Within r2SCAN+U, MnCr2SnO6 [R3, No. 146] is found to have a magnetic moment of 0.10 μB/atom.
Within HSE, K2CrH2F8 [P2_1/c, No. 14] is found to have a calculated least direct gap of 3.49 eV.
Within r²SCAN, NbAu4Zn3 [P4/mmm, No. 123] is found to have an absorption of a small sphere in water (400 to 700 nm) of 17 μm²/μm³ and an absorption of a small sphere in water (700 to 1350 nm) of 3.1 μm²/μm³.
Within r²SCAN, Sc8SiTe3 [Pm, No. 6] is found to have a nearest neighbours (Sc–Si) of 2.74 Å and a nearest neighbours (Sc–Te) of 2.84 Å.
Within r²SCAN, Na2Ni2ZrS4 [P-1, No. 2] is found to have an electron mass (at 3° from a) of 0.33 m_e, an electron mass (at 11° from the normal to the ab plane) of 0.51 m_e and an electron mass (at 11° from the normal to the ac plane) of 2.6 m_e.
Within r²SCAN, ordered Li2Te0.5S0.5 [P4/mmm, No. 123] is found to have a field gradient Vzz (Li) of -0.043 ×10²¹ V/m², a field gradient's asymmetry (Li) of 0.73, a quadrupole coupling size (Li) of 0.041 MHz, a highest NQR line (Li) of 0.022 MHz, a field gradient Vzz (Te) of 9.21 ×10²¹ V/m² and a field gradient's asymmetry (Te) of 0.00.
Within r²SCAN, IrZn5 [Cmmm, No. 65] is found to have a unscreened plasma energy of free electrons of 6.40 eV, a least unscreened plasma energy over polarisations of 5.73 eV, a lowest plasmon of 15.07 eV, a plasmonic quality −ε1/ε2 at 633 nm of 0.21, a sunlight absorbed by an opaque piece of 34 % and a daylight through a 10 nm film of 25 %.
Na2TcI8 [C2/m, No. 12] was studied in r2SCAN+rVV10 shifted to the HSE06 gap, where its calculated onset above band gap equals 0.42 eV, its onset of direct absorption at 10 per μm equals 2.30 eV, its direct absorption at 589 nm equals 1.7 per μm and its efficiency of an ideal solar cell 0.5 μm thick by direct absorption equals 18.2 %.
Co2PtSe6 [C2/m, No. 12] was studied in r2SCAN+rVV10, where its permittivity at 633 nm (ε1) equals 9.2 and its permittivity at 633 nm (ε2) equals 16.
Sc5Ni6Al [Immm, No. 71] was studied in r²SCAN, where its nearest neighbours (Ni–Al) equals 2.61 Å and its nearest neighbours (Sc–Ni) equals 2.62 Å.
Within r2SCAN+rVV10, Rb2NpI5Cl [I4mm, No. 107] is found to have a magnetic moment of 0.00 μB/atom.
Within r2SCAN+rVV10, the Mössbauer signal from 99Ru nuclei in AuRuF6 [C2/m, No. 12] is found to have an isomer shift against Ru metal (Ru) of -0.05 mm/s, a quadrupole coupling (Ru) of 0.60 mm/s, a field gradient Vzz (Ru) of 7.73 ×10²¹ V/m² and a field gradient's asymmetry (Ru) of 0.36.
Ra2MgUO6 [Fm-3m, No. 225] was studied in r²SCAN, where its mean Bader basin volume (Ra) equals 25.1 Å³, its mean Bader basin volume (Mg) equals 5.0 Å³, its mean Bader basin volume (U) equals 13.6 Å³ and its mean Bader basin volume (O) equals 14.1 Å³.
NaAuC2 [P4/mmm] was studied in r²SCAN, where its bulk modulus equals 52 GPa.
Rh3Ir2Pt4 [C2/m, No. 12] was studied in r²SCAN, where its formation energy equals 0.00 eV/atom.
SrAgRhF6 [P312, No. 149] was studied in r²SCAN, where its formation energy equals -2.45 eV/atom.
CsRbAu2ZrTe4 [P2, No. 3] was studied in r2SCAN+rVV10, where its field gradient Vzz (Cs) equals -3.11 ×10²¹ V/m², its field gradient's asymmetry (Cs) equals 0.08, its quadrupole coupling size (Cs) equals 0.258 MHz, its highest NQR line (Cs) equals 0.055 MHz, its field gradient Vzz (Rb) equals -1.59 ×10²¹ V/m² and its field gradient's asymmetry (Rb) equals 0.22.
Within r²SCAN, ordered AgGe0.5Si0.5S2 [Pmn2_1, No. 31] is found to have a hole mass (along a) of 0.35 m_e, a hole mass (along b) of 0.85 m_e and a hole mass (along c) of 3.6 m_e.
Within r2SCAN+rVV10, K2PbPuCl8 [Pmmm] is found to have an electron mass (along a) of 3.3 m_e.
Within r2SCAN+rVV10, Na2Sr3NpS6 [C2/m] is found to have an electron density of states mass of 9.1 m_e, an effective density of conduction states at 300 K of 6.9e+20 per cm³, a distance to the next conduction band of its spin of 0.03 eV, a hole mass of 9.8 m_e, a hole density of states mass of 11 m_e and an effective density of valence states at 300 K of 8.9e+20 per cm³.
LaSiBO5 [P31] was studied in r2SCAN shifted to the HSE06 gap, where its refractive index at 589 nm (across c) equals 1.74 and its refractive index at 589 nm (along c) equals 1.75.
Within r²SCAN, Fe5Cu [Cmmm, No. 65] is found to have a mean Bader basin volume (Fe) of 11.7 Å³ and a mean Bader basin volume (Cu) of 12.3 Å³.
SnP3O9 [P-6c2, No. 188] was studied in HSE, where its calculated least direct gap equals 1.40 eV and its calculated band gap with spin-orbit coupling equals 1.35 eV.
Within r²SCAN, CrCoIrAl [F-43m, No. 216] is found to have a magnetisation of 0.69 T and a spin polarisation at Fermi level of 97 %.